DFT results

Pb3SnSeSTe2 (space group Cm, no. 8), m/n superlattice, m = 1, n = 1 by DFT-LDA (remark: doubtful: it includes the strain energy of another functional's geometry) => heat of formation -0.44 eV per atom
Zr8Rh2FeNi (space group P42_12, no. 90), m/n superlattice, m = 2, n = 2 by r2SCAN meta-GGA => heat of formation -0.37 eV per atom
CaCuAuSn2 (space group P2/c, no. 13), m/n superlattice, m = 2, n = 2 by r²SCAN+D3(BJ) => heat of formation -0.42 eV per atom
Ba2Sr2Pt2AuZn (space group P3m1, no. 156), m/n superlattice, m = 4, n = 4 by r²SCAN+SOC (remark: doubtful: it includes the strain energy of another functional's geometry) => heat of formation -0.62 eV per atom
Pd3CuAgSb (space group Pmmm), 1 + 1 superlattice by PET-MAD-S 1.6 (machine-learned potential) => heat of formation -0.24 eV per atom
AlB2-type LuB2 (space group P6/mmm, no. 191) by r2SCAN meta-GGA => heat of formation -0.78 eV per atom
MgGeSbAs (space group I2_12_12_1, no. 24), m/n superlattice, m = 3, n = 3 by HSE06 hybrid DFT => heat of formation -0.23 eV per atom
Ir3Si2 (space group P-3m1, no. 164) by DFT-LDA (remark: doubtful: it includes the strain energy of another functional's geometry) => heat of formation -0.64 eV per atom
Ni2ZnHgGa2 (space group Pmmm, no. 47), m/n superlattice, m = 1, n = 1 by HSE06 hybrid DFT (remark: doubtful: it includes the strain energy of another functional's geometry) => heat of formation -0.19 eV per atom
CdSc2O (space group R-3m, no. 166) by RPA@r²SCAN => heat of formation -1.63 eV per atom
Al2Si2SbP (space group Pm, no. 6), m/n superlattice, m = 1, n = 1 by DFT (PBEsol) => heat of formation -0.12 eV per atom
Ag2CuNiIn4 (space group P-6m2), 2 + 2 superlattice by optB86b-vdW (remark: doubtful: it includes the strain energy of another functional's geometry) => heat of formation 0.08 eV per atom
BaMgSbH (space group P4/nmm, no. 129) by r2SCAN meta-GGA => heat of formation -0.88 eV per atom
TiSiO4 (space group I4_1md, no. 109) by r2SCAN meta-GGA => heat of formation -3.05 eV per atom
TaCr2 (space group Fd-3m) by AM05 (remark: doubtful: it includes the strain energy of another functional's geometry) => heat of formation -0.12 eV per atom [measured: formation enthalpy -27 kJ/mol (cubic, 298 K)]
Sc4Ag2MgCu (space group Amm2, no. 38), m/n superlattice, m = 1, n = 1 by HSE06 hybrid DFT (remark: doubtful: it includes the strain energy of another functional's geometry) => heat of formation -0.20 eV per atom